[vdW-DF3-opt2] (110)-oriented orthorhombic SnGe₂ surface in No. 74, slab thickness 4.0 Å, H-passivated (remark: doubtful: it includes the strain energy of another functional's geometry): surface formation energy with respect to the bulk and H₂ molecules = 0.498 J/m2
[SCAN] (100)-oriented orthorhombic GeSi₅ surface in No. 31, slab thickness 7.7 Å, H-passivated (remark: doubtful: it includes the strain energy of another functional's geometry): surface formation energy with respect to the bulk and H₂ molecules = 0.155 J/m2
[r²SCAN+rVV10] (010)-oriented orthorhombic ordered Sn₀.₂₅Si₀.₂₅Ge₀.₅ surface in No. 44, slab thickness 13.6 Å, H-passivated (remark: doubtful: it includes the strain energy of another functional's geometry): surface formation energy with respect to the bulk and H₂ molecules = 0.480 J/m2
[DFT-LDA] SnGe in Pmma, (001) surface, 6.2 Å film, hydrogen-capped: surface formation energy with respect to the bulk and H₂ molecules = 0.511 J/m2
[vdW-DF3-opt2] (100)-oriented tetragonal Ge₃Si₂C surface in No. 119, slab thickness 7.4 Å, H-passivated (remark: doubtful: it includes the strain energy of another functional's geometry): surface formation energy with respect to the bulk and H₂ molecules = -0.074 J/m2
[r2SCAN meta-GGA] hexagonal diamond Si in P63/mmc, (10-11) surface, 10.3 Å film, hydrogen-capped: surface formation energy with respect to the bulk and H₂ molecules = 0.320 J/m2
[DFT (PBEsol)] (100)-oriented tetragonal SnGe₄Si surface in No. 119, slab thickness 6.1 Å, H-passivated: surface formation energy with respect to the bulk and H₂ molecules = 0.332 J/m2
[DFT-LDA] (11-20)-oriented rhombohedral ordered Sn₀.₂₅Ge₀.₇₅ surface in No. 160, slab thickness 6.3 Å, H-passivated: surface formation energy with respect to the bulk and H₂ molecules = 0.198 J/m2